Computed values

DFT-PBE gives Pb6SeTe5 (space group C2/m, monoclinic) (+2.4% biaxial (100) strain at constant perpendicular cell length) a calculated smallest direct gap of 0.812 eV. PET-OMAD-S+D3(BJ) (machine-learned potential) predicts that CdZnSe2 (space group Pmc2_1, orthorhombic) has a formation energy of -0.53 eV per atom. GFN1-xTB (tight binding) predicts that In5P2As3 (space group Imm2, orthorhombic) has an elastic Debye temperature of 205.5 K. DFT-PBEsol predicts that Nb2Mo2CN3 (space group P3m1, trigonal) has a formation energy of -0.79 eV per atom.